Computed values

We ran DD-r2SCAN on Zn-site Sn (SnZn) in zinc-blende ZnS (ground-state configuration in each charge state) (remark: not checked against measurements) and found that its relaxation volume in charge state +1 with the Fermi level at the valence band maximum is 18.8 Å^3, its relaxation volume of the defect with charge +1, electron chemical potential at the CBM is 28.7 Å^3, its formation energy shift per percent of tensile biaxial (001) strain, q = +1, at EF = EV is -75 meV/% and its slope of defect formation energy vs. tensile strain, uniaxial stress along [110], charge +1, Fermi level at the valence band edge is -38 meV/%.

When Si-site Al next to O-site S (AlSi–SO) in α-quartz silicon(IV) oxide (charge +2, spin 1/2, about C1 symmetry, nucleus: O with 2 Si at 1.59 to 1.64 Å, 3.9 Å from the atom with the most spin) is calculated with HSE06, the Fermi contact hyperfine coupling a_iso of ¹⁷O is -3.28 MHz, the anisotropic ¹⁷O hyperfine coupling constant b (A∥ = a + 2b) is -0.70 MHz, the electric quadrupole interaction constant eQV_zz/h of O-17 is -5.70 MHz, the asymmetry of the EFG tensor is 0.21, the spin density integrated over the atom's Voronoi cell is 0.003 electrons and the p-projected spin magnetization within the atom's PAW sphere is 0.003 electrons.

We ran HSE06-D3(BJ)//r2SCAN+rVV10 with a ωB97M-V cluster correction on the etch step (*C)3Si• + HF(g) → (*C)3SiF + H(g) (the dangling bond taking F from HF) on 4H-SiC(0001), with one H on each top Si atom (0.98 nm² cell) (remark: not checked against measurements; on the hexagonally stacked one of this polytype's two terraces) and found that its ΔE_ads prior to reaction (< 0 when bound) is -0.12 eV and its net energy change from isolated reactants to isolated products is -0.83 eV.

We ran LC-ωPBE-D3(BJ)/SMD//B3LYP-D4 on Si–Si bond rupture on H₂O attack in aqueous medium (silicon represented by the cluster SiF3–SiH2OH) (3 additional explicit water molecules, pure water, associative pathway, not the lowest one found) (remark: this method missed its lab check) and found that its Gibbs energy of activation at 25 °C taken as the largest increase from the reactants or any preceding minimum is 102.3 kJ mol⁻¹.

When V_Ga near the HfO2/(110)-oriented GaAs interface (5.0 Å into the GaAs from interface 2, the lower (110) face of GaAs against HfO2, at a site bonded to 4 As, Fermi level at the VBM of GaAs, against α-Ga) is calculated with HISS (remark: one site in one model; a hybrid's energy for a metal is a doubtful reference; not checked against measurements), the E^f (q = -2) is 5.37 eV and the E^f (q = -3) is 6.32 eV.

We ran HSE06 band edges on the r2SCAN+rVV10 line-up on a polar orthorhombic Hf0.5Zr0.5O2(111) thin film (space group Pca2_1) with platinum (111) top and bottom electrodes shorted together (6 cation planes thick, ordered alloy, fcc Pt strained to fit the film, abrupt single-domain model, polarization counted from cubic fluorite, with Al in place of all the outermost cations and 1/2 O removed for each outermost cation at its top interface, polarized away from the top interface) (remark: this method missed its lab check; an electrode reconstructed) and found that its n-type Schottky barrier with polarisation pointing away from the interface is 2.83 eV, its electron barrier height for polarization directed toward the interface is 2.75 eV, its hole Schottky barrier height with polarization pointing away from the interface is 2.87 eV and its hole injection barrier at the electrode to which the polarization points is 2.95 eV.

We ran optB88-vdW//rev-vdW-DF2 on Ni(acac)2 adsorbed on Ni/Si-terminated NiSi(111) precovered with 3.9 I per nm² (1.54 nm² cell, acac: acetylacetonate) (remark: the same calculation in rev-vdW-DF2 missed its lab check on clean surfaces) and found that its binding energy to the surface (negative if bound) is -2.22 eV.

We ran rev-vdW-DF2//r2SCAN+rVV10 on the reaction TiCl4 → TiCl3* + Cl* (dissociative adsorption) on clean monoclinic HfO2(-111) (computational cell spanning 1.31 nm^2) (remark: not checked against measurements) and found that its ΔE_ads of the pre-reaction complex (negative when bound) is -2.66 eV, its reaction energy ΔE (separated reactants → product) is -2.55 eV and its ΔE from isolated reactants to the product in its lowest-energy configuration found is -2.66 eV.

We ran DD-r2SCAN on a substitutional B atom next to a substitutional S atom (BC–SC) in diamond (carbon) (ground-state configuration in each charge state) and found that its lowest principal value of the defect elastic dipole, q = +1, Fermi energy at the valence-band maximum (expansion positive) is 24.7 eV, its P2 (principal elastic dipole components ordered P1 ≤ P2 ≤ P3, positive = expansive), q = +1, EF = E_VBM is 26.5 eV and its maximum principal elastic dipole, charge +1, EF − E_VBM = 0 (positive for expansion) is 26.5 eV.

When an O atom (neighbours Ga at 1.83 Å (which has 4 O), Ga at 1.91 Å (4 O), Zn at 2.00 Å (5 O); 2.59 Å from the defect) at an O vacancy (charge 0; the missing O was bonded to 3 Ga; nearest metals Ga at 1.5 Å, Ga at 1.8 Å, Ga at 2.4 Å, Zn at 3.2 Å and Ga at 3.5 Å) in amorphous gallium zinc oxide with an atomic Ga:Zn ratio of 5:1 is calculated with r2SCAN ΔSCF (remark: not checked against measurements; a learned potential made the glass), the O 1s core-level binding energy shift relative to the O average in the defect-free film is 0.27 eV.

We ran CCSD(T)//ωB97X-D3(BJ) on the gas-phase dissociation InMe2(NEtMe) → InMe2 + NEtMe (remark: not checked against measurements) and found that its bond cleavage energy at 0 K is 2.80 eV.

When V_Si near the Si2N2O/Si(001) interface (0.9 Å into the Si from interface 2, at a site bonded to 1 N + 1 O + 2 Si, Fermi level at the VBM of Si, against Si) is calculated with HSE06 (remark: one site in one model; a broken-symmetry spin state; not checked against measurements), the E^f (q = 0) is 2.69 eV.

We ran HSE06 on Ti-site Os (OsTi) in rutile (titanium(IV) oxide) (charge -1, spin 1/2, about C2h symmetry, nucleus: Ti with 6 O at 1.87 to 2.05 Å, 2.84 Å from the atom with the most spin, mean of 2 alike) (remark: hardly checked against measurements for such a metal) and found that its ⁴⁷Ti principal hyperfine coupling constant (smallest in magnitude) is -0.02 MHz, its principal titanium-47 hyperfine parameter of intermediate magnitude is -0.45 MHz, its ⁴⁷Ti principal hyperfine coupling constant (largest in magnitude) is -1.04 MHz and its core spin-polarisation contribution to the ⁴⁷Ti Fermi contact term is -0.53 MHz.

We ran PBEsol on HSE06 geometries on La-site Mn (MnLa) in hexagonal lanthanum sesquioxide [P-3m1, #164] (charge 0, spin 2, about C1 symmetry, nucleus: La with 7 O at 2.34 to 2.98 Å, 3.91 Å from the atom with the most spin) (remark: hardly checked against measurements for such a metal; the isotropic part lacks core polarization) and found that its isotropic HFCC for lanthanum-139 is 5.14 MHz and its anisotropic ¹³⁹La hyperfine coupling constant b (A∥ = a + 2b) is 0.49 MHz.

When an O atom (neighbours In at 2.12 Å (which has 6 O), In at 2.15 Å (5 O), In at 2.20 Å (6 O), In at 2.27 Å (5 O)) in a-InGaZnO (In:Ga:Zn = 10:1:1) (undefected host, quenched structure no. 7, broadening width 1 eV, energies corrected to reproduce the experimental peak in ZnO) is calculated with r2SCAN with half a core hole (remark: such values missed their lab check; a learned potential made the glass), the E_onset (O K-edge, σ = 0.25 Mb) is 531.77 eV, the O K-edge absorption centroid position in the 528–548 eV window is 538.24 eV, the 1st peak energy in O K-XANES (of 2 peaks) is 533.9 eV and the position of the 2nd of 2 oxygen K-edge absorption peaks is 538.7 eV.

When the gas-phase reaction of Rh(hfac)(CO)2 with CH4 to give RhH(hfac)(CH3)(CO)2 (hfac: hexafluoroacetylacetonate) is calculated with ωB97M-V//ωB97X-D3(BJ) (remark: this method missed its lab check on activation energies), the enthalpic barrier at 298 K from infinitely separated reactants along the singlet reaction path is 154.6 kJ mol⁻¹.

When helium interstitial at an edge dislocation with Burgers vector b = 1/2⟨110⟩ in cubic metallic silver [Fm-3m, #225] (b = 1/2⟨110⟩, line direction ⟨112⟩, slip plane (111), defect spacing of 9.9 Å along the line) is calculated with RPBE on PBEsol geometries (remark: the same calculation in r2SCAN missed its lab check), the defect–dislocation interaction energy, with attraction counted as positive is 0.74 eV.

When the reaction SiH2Cl2* → SiH2Cl* + Cl* on Si-terminated NiSi2(111) precovered with 15.6 Ni per nm² (1.15 nm² cell) is calculated with optB88-vdW//rev-vdW-DF2 (remark: not checked against measurements; an adsorbed state may be short-lived; it may split as it lands), the reaction energy relative to isolated adsorbed species, without coadsorbate interactions is -0.03 eV.

We ran PBEsol on Mn diffusion along the coincidence interface of Ru(0001) with Ti-terminated TiN(111) (matched at 16:13 surface cells, rotated by 13.9°, TiN strained by 0.3% and 0.3%) (remark: the same calculation in r2SCAN missed its lab check; an idealized interface) and found that its diffusion activation energy along [2-1-10], including any defect formation is 4.35 eV, its diffusion activation energy along [01-10], including any defect formation is 4.35 eV, its change in diffusion activation energy from bulk to boundary (direction of lowest activation energy) is -0.91 eV and its difference between grain-boundary and bulk activation energies plus segregation energy (lowest-barrier direction) is -1.00 eV.

When an F atom (no bond to the surface; accepting 2 H bonds from N) of reacted ClF3 (split into ClF2 (with no bond to the surface) and F (on H)) on AlN(0001) with its top Al layer fully capped by NH2 and NH3 in a 3:1 ratio (coverage 1.00 × 10¹⁴ cm⁻²) is calculated with PBEsol ΔSCF on r2SCAN+rVV10 geometries (remark: not checked against measurements; the slab has an unscreened polarization field; other products may be lower), the F 1s BE shift from the 3-atom average of F bonded to Cl in gas-phase ClF3 is -6.13 eV.

We ran RPBE ΔSCF on r2SCAN+rVV10 geometries on a Cl atom (bonded to W, and to Ti of the surface; one of 4 alike) of intact adsorbed WCl5 on bare TiN(100) (coverage 0.86 per nm²) (remark: not checked against measurements) and found that its Cl 2p3/2 binding energy shift relative to Cl bonded to H in gas-phase HCl (work function of the adsorbate-free surface added) is -5.66 eV.

When BCl3(ads) on clean Re(0001) (molecular adsorbate, areal density 0.95 nm⁻²) is calculated with vdW-DF2 (remark: at best metastable, as a reacted form is lower in r2SCAN+rVV10), the shortest bond length between an Cl atom of the adsorbate and an Re atom of the surface is 2.69 angstrom.

We ran HSE06-D3(BJ)//r2SCAN+rVV10 with a ωB97M-V cluster correction on the reaction C3H7* → H* + C3H6(g) (β-hydride elimination; the group's β H atom goes to the Si atom that bore the alkyl) at the two atoms of one dimer (Si-C3H7 and Si-H) on otherwise H-passivated Si(001)-(2 × 1) surface (computational cell spanning 2.36 nm^2) (remark: not checked against measurements) and found that its activation energy Ea is 3.42 eV and its activation barrier for the reverse reaction, starting from the adsorbed products is 2.06 eV.

When Hf-site In near the a-HfO2/a-InGaZnO4 interface (5.7 Å deep in the a-HfO2 layer measured from interface 1, bonded to 7 O) is calculated with TASK (remark: one site in one model; one charge is only metastable; the same calculation in HSE06 missed its lab check), the thermodynamic transition level ε(0/-1) relative to the valence band maximum of amorphous InGaZnO4 is 0.27 eV.